DFT results

* GdErB3C2 (Pmmm), periodic 2/2 multilayer: SevenNet-0 (machine-learned potential) heat of formation -0.6 eV/atom
* NiPdB (P4/nbm), periodic 2/2 multilayer: rev-vdW-DF2 (remark: doubtful: it includes the strain energy of another functional's geometry) heat of formation -0.1 eV/atom
* Mo3Cd (Pm-3n): OFR2 (remark: doubtful: it includes the strain energy of another functional's geometry) heat of formation 0.3 eV/atom
* rutile NbO2 (P4_2/mnm): DFT (PBEsol) heat of formation -2.6 eV/atom; vs experimental value: formation enthalpy = -797 kJ/mol (rutile type)
* SrCaCo4Ga4 (P2/c), periodic 2/2 multilayer: DFT (PBEsol) heat of formation -0.2 eV/atom
* rocksalt SnTe: DFT (PBEsol) heat of formation -0.3 eV/atom; vs experimental value: formation enthalpy = -61.1 kJ/mol (cubic)
* Mg4ZnSiAl4 (Pmmm), periodic 1/1 multilayer: MS0 heat of formation 0.1 eV/atom
* RuInSn (P4/mbm), periodic 1/1 multilayer: r2SCAN meta-GGA heat of formation -0.1 eV/atom
* ordered Ta0.5Nb0.5Te2 (P3m1), periodic 4/4 multilayer: r2SCAN+D3(BJ) heat of formation -0.5 eV/atom
* CuAsSe (Pnma): DFT (PBEsol) heat of formation -0.1 eV/atom
* FeN2 (Pnnm): DFT-LDA heat of formation -0.3 eV/atom
* Ca2AuN (Cmcm): DFT (PBEsol) heat of formation -0.8 eV/atom
* TiNi2Pt2 (P2/m), periodic 1/1 multilayer: r2SCAN+rVV10 (remark: doubtful: it includes the strain energy of another functional's geometry) heat of formation -0.2 eV/atom
* CaLaTeSe (P4mm), periodic 2/2 multilayer: r2SCAN meta-GGA heat of formation -2.0 eV/atom
* IrO2 (Pa-3): revTPSS (remark: doubtful: it includes the strain energy of another functional's geometry) heat of formation -0.6 eV/atom; vs experimental value: IrO2 (P42/mnm): formation enthalpy = -240.16 kJ/mol (298 K)
* SrCu2O2 (I4_1/amd): vdW-DF-C09 (remark: doubtful: it includes the strain energy of another functional's geometry) heat of formation -1.6 eV/atom
* TaVNi6 (Pmm2), 1 + 1 superlattice: PET-OMat-S (machine-learned potential) heat of formation -0.3 eV/atom
* Cd2Ga2O5 (R3m): r2SCAN meta-GGA heat of formation -1.6 eV/atom
* LaYOs4 (Pmma), 2 + 2 superlattice: r2SCAN meta-GGA heat of formation -0.2 eV/atom
* TiGe (Pnma): DFT (PBEsol) heat of formation -0.7 eV/atom
* TaNbWAl (P4/mmm), periodic 4/4 multilayer: r2SCAN meta-GGA heat of formation -0.1 eV/atom
* CaPd2GeSi (P4/nmm): HSE06 hybrid DFT heat of formation -0.8 eV/atom
* HgAs2 (P6_3/mmc): r2SCAN meta-GGA (remark: doubtful: it includes the strain energy of another functional's geometry) heat of formation 0.1 eV/atom
* TaNb2SiGe (Cmmm), periodic 2/2 multilayer: DFT (PBEsol) heat of formation -0.6 eV/atom
* CrCu3 (Pm-3m): rMS-RPBEl (remark: not the ground state; doubtful) heat of formation 0.2 eV/atom
* HfTiW4N2 (P2_1/m), periodic 2/2 multilayer: MACE-MPA-0 (machine-learned potential) heat of formation -0.8 eV/atom
* Cr4Fe2AlGa (Pmmm), 1 + 1 superlattice: r2SCAN meta-GGA heat of formation 0.2 eV/atom
* IrSn2 (Fm-3m): r2SCAN meta-GGA heat of formation -0.3 eV/atom
* Y3ZnN (P4/mmm): r2SCAN meta-GGA heat of formation -0.9 eV/atom
* Y3AsTe2 (P-3m1): MACE-MPA-0 (machine-learned potential) heat of formation -1.5 eV/atom
* HfTi2N (Cmc2_1): DFT (PBEsol) heat of formation -1.0 eV/atom
* SrCaNi2Sn2Ge4 (Aem2), periodic 2/2 multilayer: r2SCAN meta-GGA heat of formation -0.4 eV/atom